Computed values

Task: estimate the r2SCAN+rVV10 result for SnSe(100) [Pnma]/tetragonal SnO2(100), fit 2.
Answer: work of separation W_sep 0.480 J/m2, minimum interfacial distance 2.42 Å and interface dipole potential step ΔV -1.16 eV

Task: estimate the r2SCAN+rVV10 result for Ni(001) on ZrN(110) (rock salt structure).
Answer: work of separation W_sep 3.65 J/m2, work of adhesion (capped at twice the metal surface energy) 3.65 J/m2, wetting angle θ 75.4 deg and interlayer distance at the interface 1.98 Å

Task: estimate the r2SCAN+rVV10 result for rock-salt ThP(100)/CsCl-type NdCd(110).
Answer: work of separation W_sep 1.46 J/m2, minimum interfacial distance 2.84 Å and contact potential difference Φ(ThP) − Φ(NdCd) -0.681 eV

Q: What does r2SCAN+rVV10 give for orthorhombic La4O4Se3(110)/cubic CaTe(100)?
A: The work of separation W_sep is 0.671 J/m2, the minimum interfacial distance is 2.18 Å and the interface dipole potential step ΔV is -0.194 eV.

Q: What does r2SCAN+rVV10 give for orthorhombic Ag2O3(010)/monoclinic TaON(100)?
A: The work of separation W_sep is 1.47 J/m2, the minimum interfacial distance is 1.95 Å and the interface dipole potential step ΔV is -0.894 eV.

Task: estimate the r2SCAN+rVV10 result for an Os(0001)/tungsten carbide-type TaN(10−10) stack.
Answer: work of separation W_sep 3.20 J/m2, work of adhesion (capped at twice the metal surface energy) 3.20 J/m2, wetting angle θ 97.0 deg and interlayer distance at the interface 1.90 Å

Q: What does r2SCAN+rVV10 give for cubic YPd3(100)/orthorhombic CaH2(001) (remark: this method failed a lab check: work of separation)?
A: The work of separation W_sep is 1.82 J/m2.

Task: estimate the r2SCAN+rVV10 result for P4/nmm SrTiN2(001) on I4/mmm Sr2TiO4(001).
Answer: work of separation W_sep 1.82 J/m2, minimum interfacial distance 2.42 Å and interface dipole potential step ΔV 0.233 eV

Q: What does r2SCAN+rVV10 give for hexagonal Ti(10-11)/antifluorite Ir2P(100), fit 2?
A: The work of separation W_sep is 7.33 J/m2, the minimum interfacial distance is 2.41 Å and the contact potential difference Φ(Ti) − Φ(Ir2P) is -0.996 eV.

Task: estimate the r2SCAN+rVV10 result for hexagonal Re(10-10)/tetragonal Sr2TiO4(001) (remark: this method failed a lab check: work of separation).
Answer: work of separation W_sep 1.46 J/m2

Q: What does r2SCAN+rVV10 give for fcc Al(111)/fcc Co(111)?
A: The work of separation W_sep is 3.72 J/m2, the minimum interfacial distance is 2.30 Å and the contact potential difference Φ(Al) − Φ(Co) is -1.08 eV.

Q: What does r2SCAN+rVV10 give for orthorhombic CrSBr(001)/trigonal MgCl2(0001)?
A: The work of separation W_sep is 0.150 J/m2, the minimum interfacial distance is 3.55 Å and the interface dipole potential step ΔV is 0.0142 eV.

Q: What does r2SCAN+rVV10 give for rock-salt KI(110)/cubic GaAs(110)?
A: The work of separation W_sep is 0.264 J/m2, the minimum interfacial distance is 2.91 Å and the interface dipole potential step ΔV is -1.43 eV.

Q: What does r2SCAN+rVV10 give for tetragonal ZrO2(100)/tetragonal HfO2(100), fit 3?
A: The work of separation W_sep is 3.58 J/m2, the minimum interfacial distance is 2.07 Å and the interface dipole potential step ΔV is -0.241 eV.

Task: estimate the r2SCAN+rVV10 result for bcc Ta(110)/palmierite-type Sr3V2O8(0001) (remark: this method failed a lab check: work of separation).
Answer: work of separation W_sep 1.07 J/m2

Q: What does r2SCAN+rVV10 give for orthorhombic Nb3B4(001)/orthorhombic AuSn4(010)?
A: The work of separation W_sep is 2.76 J/m2, the minimum interfacial distance is 2.73 Å and the contact potential difference Φ(Nb3B4) − Φ(AuSn4) is -0.426 eV.

Q: What does r2SCAN+rVV10 give for rhombohedral TlErS2(0001)/chalcopyrite AgInTe2(001)?
A: The work of separation W_sep is 0.337 J/m2, the minimum interfacial distance is 3.09 Å and the interface dipole potential step ΔV is -0.659 eV.

Task: estimate the r2SCAN+rVV10 result for bcc Na(110)/hexagonal VP(10-10).
Answer: work of separation W_sep 1.12 J/m2, minimum interfacial distance 2.71 Å and contact potential difference Φ(Na) − Φ(VP) -2.00 eV

Q: What does r2SCAN+rVV10 give for F-43m CdS(110) on Fm-3m Rb2O(110), fit 3?
A: The work of separation W_sep is 0.895 J/m2, the minimum interfacial distance is 2.07 Å and the interface dipole potential step ΔV is 2.18 eV.

Task: estimate the r2SCAN+rVV10 result for tetragonal SnO2(100)/rhombohedral Al2O3(0001).
Answer: work of separation W_sep 0.834 J/m2, minimum interfacial distance 1.88 Å and interface dipole potential step ΔV 0.128 eV

Q: What does r2SCAN+rVV10 give for fcc Au(100)/cubic CrN(100) (remark: this method failed a lab check: work of separation)?
A: The work of separation W_sep is 1.74 J/m2.

Q: What does r2SCAN+rVV10 give for B2 HoRh(110)/cubic RbCl(110), fit 4 (remark: this method failed a lab check: work of separation)?
A: The work of separation W_sep is 0.503 J/m2.

Q: What does r2SCAN+rVV10 give for orthorhombic Rb2P3(011)/rock-salt LiH(100)?
A: The work of separation W_sep is 0.255 J/m2, the minimum interfacial distance is 2.67 Å and the interface dipole potential step ΔV is -1.06 eV.

Task: estimate the r2SCAN+rVV10 result for Fm-3m Ir(110) on R-3m CdCl2(0001) (remark: this method failed a lab check: work of separation).
Answer: work of separation W_sep 0.511 J/m2